formula & symmetry & theory & remark & mixing enthalpy with respect to R3 TiAl3O6 and R3 TiGa3O6 [meV/atom] \\
\hline
TiAlGa2O6 & R3 & WC & doubtful: it includes the strain energy of another functional's geometry & 6.864 \\
TiAl2GaO6 & R3 & r2SCAN & doubtful: it includes the strain energy of another functional's geometry & 7.562 \\